First-principles data

We ran rev-vdW-DF2 on the formation of Al(N(CH$_{3}$)$_{2}$)2* and (Cp)* from Al(N(CH$_{3}$)$_{2}$)2(Cp)* on RhAl(110) terminated by both Al and Rh atoms (remark: this method puts whole depositions too far uphill) and found that its reaction energy E$_{rxn}$, non-interacting separate adsorbates is -0.56 eV.